DFT results

bare β-Si3N4(10-10), surface N atom (bonded to 3 Si; 2.0 Å below the adsorbate-free surface's top heavy atom; one of 2 alike) beside reacted SiCl4 (split into Cl2Si (on N) and 2 × Cl (on Si)), coverage 0.76 per nm² by r2SCAN on r2SCAN+rVV10 geometries (remark: other products may be lower) => Bader charge of N (ground state) -2.30 e, Bader charge of N (with the core hole, counting its charge) -1.73 e, range of the initial-state N 1s shifts over the like atoms (highest less lowest) 0.23 eV
wurtzite GaN (P63mc), Mg on Ga's site next to S on N's site, charge 0 by DFT-r2SCAN => Bader charge of N (mean over 3 atoms 2.4 Å from the defect's centre) -1.73 e, Bader charge of Ga (mean over 3 atoms 2.9 Å from the defect's centre) 1.55 e, Bader charge of Ga (mean over 4 atoms 3.3 Å from the defect's centre) 1.62 e, Bader charge of Ga (mean over 3 atoms 3.8 Å from the defect's centre) 1.60 e, Bader charge of N (one atom 3.9 Å from the defect's centre) -1.65 e, Bader charge of Ga (one atom 4.5 Å from the defect's centre) 1.63 e
dried amorphous SiO2 surface with strained, exposed Si and a free OH density of 1.4 nm⁻², N atom (bonded to 2 C and Zr; one of 2 alike) of intact adsorbed Zr(NMe2)4, surface concentration Γ = 0.69 nm⁻² by r2SCAN on r2SCAN+rVV10 geometries (remark: one small patch, and a learned potential made the glass; the surface is metastable, as it has a lower form) => Bader charge of N (ground state) -1.30 e, Bader charge of N (with the core hole, counting its charge) -1.21 e, adsorbate's gain of Bader electrons with the core hole (which overstates the charge transfer) 0.14